Computed values

ScAsSe3 (P21/m) was studied in HSE06 hybrid DFT, where its calculated band gap equals 1.31 eV.